Ti$_2$NCl$_2$ MXene
functional: DFT-r2SCAN
distance of the first peak above the first inflection: 0.6 eV

Li2TaN2F (P-3m1), element: N, hole: whole
functional: DFT-r2SCAN
distance of the first peak above the first inflection: 0.8 eV

CuMnO$_2$ (C2/m)
functional: DFT-r2SCAN
distance of the first peak above the first inflection: 2.6 eV

rhombohedral CuFeO$_2$
functional: DFT-r2SCAN
distance of the first peak above the first inflection: 2.7 eV